Computed values

Calculations on In2SiS3 (P-1) with r2SCAN+rVV10 yield an isochoric specific heat at 298 K of 0.378 J/(g K).

With r2SCAN+rVV10, we obtain for C8H12FeK2N12 (R-3, #148) an isochoric specific heat at 298 K of 1.12 J/(g K).

Calculations on Ba3B2N4 (P2_12_12_1, #19) with r2SCAN yield an isochoric specific heat at 298 K of 0.345 J/(g K).

Calculations on PtCr2O8 (C2/m, #12) with r2SCAN+rVV10 yield an isochoric specific heat at 298 K of 0.446 J/(g K).

With r2SCAN, we obtain for SrLa2O4 (Pnma, #62) an isochoric specific heat at 298 K of 0.358 J/(g K).

With r2SCAN, we obtain for AuGaS2 (Cc, #9) an isochoric specific heat at 298 K of 0.273 J/(g K).

Calculations on Fr2CaH4 (I4/mmm, #139) with r2SCAN yield an isochoric specific heat at 298 K of 0.246 J/(g K).

Calculations on TbPtSb (F-43m) with r2SCAN yield an isochoric specific heat at 298 K of 0.153 J/(g K).

Calculations on CaY4S7 (Cm, #8) with r2SCAN yield an isochoric specific heat at 298 K of 0.444 J/(g K).

With r2SCAN+rVV10, we obtain for InRhF6 (C2/m, #12) an isochoric specific heat at 298 K of 0.492 J/(g K).

With r2SCAN+U, we obtain for LaCuFeO4(O2) (P1, #1) an isochoric specific heat at 298 K of 0.498 J/(g K).

Calculations on TiAuIn (F-43m, #216) with r2SCAN yield an isochoric specific heat at 298 K of 0.198 J/(g K).

With r2SCAN, we obtain for anti-Ruddlesden-Popper Ca4P2O an isochoric specific heat at 298 K of 0.660 J/(g K).

Calculations on CsHoZnTe3 (Cmcm, #63) with r2SCAN+rVV10 yield an isochoric specific heat at 298 K of 0.196 J/(g K).

Calculations on Ba5B4O10F2 (C2/c) with r2SCAN yield an isochoric specific heat at 298 K of 0.402 J/(g K).

With r2SCAN+rVV10, we obtain for HfTiS4 (C2/m) an isochoric specific heat at 298 K of 0.378 J/(g K).